Tl3La2NpSe6 in C2/m, #12 by r²SCAN+rVV10 shifted to the HSE06 gap => refractive index n along [100] at λ = 589 nm 3.26
Ca3ZnPu2N6 in C2/m by r²SCAN shifted to the HSE06 gap => RI at 589 nm (43° from the c axis) 2.34, refractive index n_b at 589 nm 2.62, refractive index at 589 nm for light polarized at 32° to a 2.94
AgAuH2F8 in C2/m, #12 by r²SCAN+rVV10 shifted to the HSE06 gap => index of refraction n for 589 nm light 3.02
CaFeCl6 in C2/c, #15 by r²SCAN+U+rVV10 shifted to the HSE06 gap => refractive index n_b at 589 nm 2.08, refractive index at 589 nm for light polarized at 23° to a 2.00, RI at 589 nm (30° from the c axis) 4.15
Mg3CrN3 in P6_3/mmc, #194 by r²SCAN shifted to the HSE06 gap => index of refraction n for 589 nm light 3.31
SnNTe in P2_1/c, #14 by r²SCAN+rVV10 shifted to the HSE06 gap => index of refraction n for 589 nm light 2.68
AuV2O6 in C2/c, #15 by r²SCAN+U shifted to the HSE06 gap => index of refraction n for 589 nm light 1.61
K2NpI2Cl4 in C2/m, #12 by r²SCAN+rVV10 shifted to the HSE06 gap => principal refractive index at 589 nm approximately along b* 1.83, RI at 589 nm (14° from the c axis) 1.85, refractive index at 589 nm for light polarized at 48° to a 1.97
RbAuI2Br in C2/m, #12 by r²SCAN+rVV10 shifted to the HSE06 gap => index of refraction n for 589 nm light 1.56
Cs2AgCl5 in I4mm, #107 by r²SCAN+rVV10 shifted to the HSE06 gap => index of refraction n for 589 nm light 0.31
SrRhSbO6 in P312 by r²SCAN shifted to the HSE06 gap => index of refraction n for 589 nm light 1.34
In2UBr6 in P2_1/c, #14 by r²SCAN+U shifted to the HSE06 gap => RI at 589 nm (15° from the c axis) 2.10, refractive index at 589 nm for light polarized at 19° to a 2.12
Rb4CmF10 in P-1, #2 by r²SCAN shifted to the HSE06 gap => RI at 589 nm (26° from the c axis) 1.38, refractive index at 589 nm for light polarized at 51° to a 1.47, principal refractive index at 589 nm (33° from b) 2.01
KRuV2O8 in C2/m, #12 by r²SCAN shifted to the HSE06 gap => RI at 589 nm (29° from the c axis) 2.29, refractive index at 589 nm for light polarized at 26° to a 2.36, principal refractive index at 589 nm approximately along b* 2.71
ScPu2Br6 in C2/m, #12 by r²SCAN+rVV10 shifted to the HSE06 gap => index of refraction n for 589 nm light 1.35
Li2IrO3 in C2/c, #15 by r²SCAN shifted to the HSE06 gap => refractive index at 589 nm for light polarized at 37° to a 2.35, refractive index n_b at 589 nm 3.32, RI at 589 nm (22° from the c axis) 4.05